Crystal  Space group  Case  Functional  Remark  Result
adsorbate-free Si$_{0.5}$Ge$_{0.5}$(001)-(2×1) with its in-plane lattice constrained to that of Si (−2.0%)  -  reaction SiH3CH3(g) → SiH2CH3* + H* (dissociative adsorption) at the two atoms of one dimer (bare Ge and bare Ge), lateral cell area of 2.36 nm²  r2SCAN+rVV10  one random arrangement of the alloy  ZPE contribution to the surface reaction barrier E$_{a}$, referenced to the adsorbed reactant -0.04 eV; zero-point vibrational energy (ZPVE) correction to the TS energy, relative to the separated reactants -0.02 eV; ZPE(adsorbed state before reaction) − ZPE(separated reactants) 0.02 eV; zero-point vibrational energy (ZPVE) correction to the reaction energy of the product relative to the separated reactants 0.02 eV
bromellite (beryllium oxide)  -  substitutional chromium on the beryllium site, defect charge -1, spin magnetic moment 5 μ$_{B}$  DFT (PBEsol)  -  Cr self-force constant along the softest principal axis 11.8 eV/Å²; on-site force constant of Cr along the intermediate principal axis 11.8 eV/Å²; Cr self-force constant along the stiffest principal axis 15.9 eV/Å²
pseudomorphic Nb film on Pt(110)  -  -  rev-vdW-DF2  the same calculation in r2SCAN+rVV10 missed its lab check on wetting  formation energy per atom of monolayer 1 relative to the unstrained bulk metal (negative = wetting) -0.87 eV; differential formation energy per atom of monolayer 2 (reference: unstrained bulk metal) 0.25 eV; differential formation energy per atom of monolayer 3 (reference: unstrained bulk metal) 0.05 eV; Δγ = (E$_{ML}$/sub − E$_{sub}$ − N E$_{bulk}$)/A -1.27 J m⁻²; E$_{buried}$ − E$_{overlayer}$ per film atom, for the first monolayer under the top substrate layer -1.16 eV
clean Rh(111) surface  -  O atom (bonded to C; O-C 1.14 Å; one of 2 alike) of intact adsorbed dicobalt hexacarbonyl tert-butylacetylene, adsorbed at an areal density of 1.01/nm²  RPBE ΔSCF on r2SCAN+rVV10 geometries  its lab check passed, but had no case like this; at best metastable, as a reacted form is lower  O 1s BE (vs. E$_{F}$, one-point calibration to experiment) 532.65 eV
amorphous InGaZnO$_{4}$  -  O atom (bonded to 2 In and 1 Ga; 3.91 Å from the defect) at an O vacancy holding one H (charge -1; as H on metal; the missing O was bonded to 1 Ga and 2 Zn; nearest metals Ga at 1.7 Å, Zn at 1.9 Å, Zn at 2.1 Å, Ga at 3.2 Å and Ga at 3.6 Å)  HSE06 on r2SCAN geometries  such values missed their lab check; a learned potential made the glass; it may ionize in a larger cell; metals trap two of the electrons, and in HSE06 such forms are almost never as stable as charge +1  ¹⁷O C_Q -5.21 MHz
Al(CH3)Cl2 adsorbed on Al-terminated RuAl(100)  -  -  rev-vdW-DF2  -  shortest Al–Ru bond length between adsorbate and surface 2.55 Å; shortest bond from adsorbate Al to surface Al 2.81 Å; shortest Cl–Al bond length between adsorbate and surface 2.38 Å; internal Al-C bond length of the adsorbate 1.98 Å; internal C-H bond length of the adsorbate 1.10 Å; internal Al-Cl bond length of the adsorbate 2.35 Å
amorphous Ga-Zn oxide (Ga:Zn = 5:1)  -  O atom (neighbours Ga at 1.89 Å (which has 3 O), Ga at 1.96 Å (4 O), Ga at 2.06 Å (4 O), Zn at 2.19 Å (5 O); 5.29 Å from the defect) at an O vacancy holding one H (charge 0; as H on metal; the missing O was bonded to 2 Ga and 2 Zn; nearest metals Zn at 1.8 Å, Ga at 1.9 Å, Zn at 2.2 Å, Ga at 2.3 Å and Ga at 3.2 Å)  HSE06 on r2SCAN geometries  not checked against measurements; a learned potential made the glass; this form is never the stable one in HSE06  A$_{iso}$(¹⁷O) -50.2 MHz; ¹⁷O hyperfine principal value (smallest in magnitude) -36.8 MHz; principal ¹⁷O hyperfine coupling constant of intermediate magnitude -37.2 MHz; largest-magnitude principal component of the oxygen-17 hyperfine interaction -76.7 MHz
Mn-doped polar orthorhombic HfO$_{2}$ (Pca2₁) with Mn on 3.12% of cation sites and charge-compensating vacancies on 1.56% of O sites  -  unstressed, one Hf$_{31}$MnO$_{63}$ special quasi-random structure, single-domain, long axis labelled 1, positive 3 along the polarization relative to the fluorite parent phase  DFT-LDA  not checked against measurements  d33 piezoelectric coefficient -2.3 pm/V; d31 piezoelectric coefficient -1.3 pm/V; d32 piezoelectric coefficient -2.0 pm/V; d15 piezoelectric coefficient -1.6 pm/V; d24 piezoelectric coefficient 7.7 pm/V; d33,f (clamped film, along c) -3.44 pm/V
amorphous indium-zinc oxide (1:1 In:Zn)  -  Zn atom (with a share of the trapped electrons; neighbours O at 1.97, 2.03 and 2.11 Å; nearest metal In at 2.73 Å; 2.41 Å from the defect) at interstitial H (charge -1; as a hydroxyl; nearest metals Zn at 2.4 Å, Zn at 2.5 Å, In at 2.5 Å, In at 2.6 Å and In at 2.7 Å)  HSE06 ΔSCF on r2SCAN geometries  not checked against measurements; a learned potential made the glass; it may ionize in a larger cell; metals trap two of the electrons, and in HSE06 such forms are almost never as stable as charge +1; includes a lasting rearrangement of the glass; without the cell's charged background, about 0.2 eV higher per unit of positive charge  zinc 2p core-level binding energy minus its mean value in the film without defects -0.17 eV
θ-CuAl$_{2}$ (101)[010] STGB containing Ta substituted for Al  -  1.08 solutes per nm² of boundary  LAK + Landauer transport  the same calculation in r2SCAN missed its lab check on pure metals' clean boundaries; a lower structure of the clean boundary exists; may not be converged  change in specific resistance relative to the clean grain boundary 0.163 fΩ m²; RA product 0.840 fΩ m²; mean reflection coefficient for electrons 44.6 %; Landauer conductance per unit area 0.5306 ×10¹⁵ S/m²
a-InGaZnO (In:Ga:Zn = 2:1:2)  -  O atom (bonded to 2 Ga and 1 Zn; 3.02 Å from the defect) at an O vacancy holding one H (charge +1; as H on metal; the missing O was bonded to 1 In, 1 Ga and 2 Zn; nearest metals Zn at 2.0 Å, Zn at 2.0 Å, Ga at 2.2 Å, In at 2.9 Å and Zn at 3.1 Å)  LAK on r2SCAN geometries  such values missed their lab check; a learned potential made the glass; includes a lasting rearrangement of the glass  ¹⁷O C_Q 5.43 MHz
bare Cu(111)  -  reaction [C5H7O2]* + HfI4 → I* + [C5H7O2]HfI3* at a full inhibitor layer of acetylacetone (enol) (bound by Hacac → C5H7O2* + ½ H2; 2.7 per nm²), 1.48 nm² cell  rev-vdW-DF2//r2SCAN+rVV10  not checked against measurements; a product has no bond to the surface, and might desorb  energy change of reaction from isolated reactants to adsorbed products -2.82 eV
cristobalite-like GeSe2  I-42d  Fe on Ge's site  r2SCAN+rVV10 with HSE06 band edges  such peaks were too low in GaN; this method missed its lab check on levels  emission peak energy for radiative electron capture in charge state 0 1.47 eV
gaseous SiH3(iPr-amd)  -  iPr-amd: N,N'-diisopropylacetamidinato  PBE0-D3(BJ)  -  permanent electric dipole moment 3.18 D; orbital energy of the HOMO -6.26 eV; calculated ε$_{LUMO}$ − ε$_{HOMO}$ 5.91 eV; ZPE 710.4 kJ mol⁻¹; standard molar entropy at 298 K 501 J/(mol K); calculated harmonic wavenumber of the strongest IR absorption band 1710 1/cm
CF2 adsorbed on bare Ni(111)  -  coverage 1.20 per nm², intact  rev-vdW-DF2  -  shortest bond from adsorbate C to surface Ni 1.91 Å
ligand-exchange equilibrium [Sb(OH)$_{3}$] + C$_{3}$H$_{4}$O$_{4}$ ⇌ [Sb(C$_{3}$H$_{2}$O$_{4}$)(OH)(H$_{2}$O)] + H$_{2}$O in water  -  ligand, in any protonation state: malonate  r2SCAN-D4/SMD//B3LYP-D4 with no outer waters  not checked against measurements, and ωB97M-V/SMD's mean absolute error on binding constants is 8.1 log units  log10 equilibrium constant (25 °C) 0.5